Computed values

Task: estimate the r²SCAN+rVV10, against HSE06's band edges result for Fe on Si's site in Ag2MgSiTe4 (space group I-42m).
Answer: defect's donor level, below the conduction-band bottom 1.39 eV, defect's acceptor level, above the valence-band top 0.43 eV, defect's deepest level, from the nearer band edge 0.43 eV, peak of the defect's emission 0.94 eV and defect's classical barrier to capture 3.71 eV

Task: estimate the r²SCAN, against HSE06's band edges result for interstitial Cl in Si2ON2 (space group Cmc21).
Answer: defect's donor level, below the conduction-band bottom 5.24 eV, defect's deepest level, from the nearer band edge 2.01 eV and defect's acceptor level, above the valence-band top 2.01 eV

Task: estimate the r²SCAN, against HSE06's band edges result for interstitial F in Ir3Si5 (space group P21/c).
Answer: defect's donor level, below the conduction-band bottom 0.74 eV, defect's acceptor level, above the valence-band top 0.76 eV and defect's deepest level, from the nearer band edge 0.74 eV

Task: estimate the r²SCAN, against HSE06's band edges result for interstitial Cu in HfTiO4 (space group P-1).
Answer: defect's donor level, below the conduction-band bottom 0.86 eV and defect's deepest level, from the nearer band edge 2.37 eV